| Compound | Case | Theory | Remark | Binding energy E_b of the oxygen 1s level with respect to the vacuum level of the surface without adsorbates (calibrated to one measured line) [eV] | O 1s chemical shift referenced to the substrate's own O 1s line [eV] |
|---|---|---|---|---|---|
| silanol-terminated SiO2 (α-cristobalite, (101) face) with 4.9 single ≡Si–OH sites per nm² | surface O atom (bonded to Si, and to Hf of the adsorbate; 0.4 Å below the adsorbate-free surface's top heavy atom) beside the adsorbed product of the step O-Hf(C5H5)(NMe2)2* + H2 → O-HfH(C5H5)(NMe2)* + HNMe2 (earlier: HfCp(NMe2)3 binds at O-H and loses NMe2 as HNMe2), coverage = 0.61/nm2 | PBEsol ΔSCF on r2SCAN+rVV10 geometries | its lab check passed, but had no case like this; the product may have lower forms | 536.83 | -1.11 |